| compound | case | method | remark | desorption energy (E_des) of the etch product [eV] |
|---|---|---|---|---|
| bare (111) facet of bixbyite-structured Sc2O3 | reaction Sc(Me2amd)3* + 3 H* (on O) → Sc vacancy holding 3 H + Sc(Me2amd)3(g) (Me2amd = N,N'-dimethylacetamidinate) at a top Sc atom (originally bonded to 5 O), 1.67 nm² cell | RPBE//r2SCAN+rVV10 | not checked against measurements; a state may be metastable | -0.77 |
| (-111) surface of β-ZrF4 | reaction Zr(OCH3)3* + F* → Zr vacancy + ZrF(OCH3)3(g) at a top Zr atom (originally bonded to 6 F), 1.80 nm² cell | HSE06-D3(BJ)//r2SCAN+rVV10 | not checked against measurements; a state may be metastable | 2.88 |